Calculated properties

crystal & symmetry & system & theory & density of states within about 0.4 eV of the Fermi level [states/eV per atom] \\
\hline
trigonal Sc$_{3}$PtZn$_{3}$Si$_{2}$ (scandium platinum zinc silicide) & P31m & neutral interstitial xenon atom ($\mathrm{Xe_{i}}$), 27-atom simulation cell & HSE06 & 0.261 \\